Calculated properties

compound & space group & case & functional & remark & ¹⁷O principal hyperfine coupling constant (smallest in magnitude) [MHz] & ¹⁷O A-tensor eigenvalue of intermediate magnitude [MHz] & largest-magnitude principal value of the ¹⁷O hyperfine tensor [MHz] & core-polarisation term of the isotropic ¹⁷O HFCC [MHz] \\
\hline
tetragonal SrTiO₃ & I4/mcm, tetragonal & osmium incorporated on the titanium sublattice (Os_Ti), charge 0, spin 1, about C1 symmetry, nucleus: O with 1 Ti at 1.89 Å, 1 Os at 2.00 Å and 3 Sr at 2.74 to 2.80 Å, 2.0 Å from the atom with the most spin & DFT-HSE06 & some of the distortion may be the host's own & 2.07 & 3.78 & -4.73 & 1.87 \\
m-ZrO₂ & - & scandium incorporated on the zirconium sublattice (Sc_Zr), charge +1, spin 1, about C1 symmetry, nucleus: O with 3 Zr at 2.05 to 2.22 Å, 4.08 Å from the atom with the most spin & DFT-HSE06 & a lower, rearranged state exists & -0.93 & -1.27 & -25.7 & 6.93 \\
HfZrO₄ & Pc, monoclinic & scandium–nitrogen complex (Sc_Hf–N_O), polar orthorhombic phase, Hf and Zr in alternate (001) planes, charge +3, spin 1/2, on the O site with 2 Hf and 1 Zr at a mean 2.11 Å, about C1 symmetry, nucleus: O with 1 N at 1.35 Å, 1 Sc at 2.25 Å and 2 Zr at 2.31 to 2.45 Å, 1.35 Å from the atom with the most spin & DFT-HSE06 & - & 7.62 & 9.83 & -71.6 & 19.9 \\
m-HfO₂ & - & vacancy–lutetium complex (V_O–Lu_Hf), charge 0, spin 1/2, on the O site with 3 Hf at a mean 2.08 Å, about C1 symmetry, nucleus: O with 3 Hf at 2.04 to 2.17 Å, 3.73 Å from the atom with the most spin & DFT-HSE06 & - & -6.92 & -7.35 & -11.8 & 0.85 \\
A-type La₂O₃ & - & yttrium incorporated on the lanthanum sublattice (Y_La), charge +1, spin 1/2, about C1 symmetry, nucleus: O with 1 Y at 2.26 Å and 3 La at 2.38 to 2.49 Å, 3.01 Å from the atom with the most spin & DFT-HSE06 & - & 1.68 & 1.76 & -15.2 & 4.71 \\
beta-Ga2O3 & C2/m & Fe on Ga's site next to Zn on Ga's site, charge 0, spin 2, on the Ga site with 4 O at a mean 1.84 Å and the Ga site with 6 O at a mean 2.00 Å, about C1 symmetry, nucleus: O with 2 Ga at 1.85 to 1.94 Å and 1 Fe at 1.96 Å, 1.96 Å from the atom with the most spin & DFT-HSE06 & - & -12.3 & -17.2 & -24.2 & 4.90 \\
bixbyite Y₂O₃ & - & nitrogen–calcium complex (N_O–Ca_Y), charge +1, spin 1/2, on the Y site with 6 O at a mean 2.28 Å, about C1 symmetry, nucleus: O with 1 N at 1.39 Å, 1 Ca at 2.32 Å and 2 Y at 2.44 to 2.52 Å, 1.39 Å from the atom with the most spin & DFT-HSE06 & - & 14.2 & 17.0 & -95.2 & 29.5 \\
zircon-type HfSiO₄ & - & titanium–silicon complex (Ti_Hf–Si_Hf), charge +1, spin 1/2, about C1 symmetry, nucleus: O with 1 Si at 1.64 Å and 2 Hf at 2.14 to 2.24 Å, 2.54 Å from the atom with the most spin & DFT-HSE06 & - & -0.74 & -1.24 & -47.6 & 12.8 \\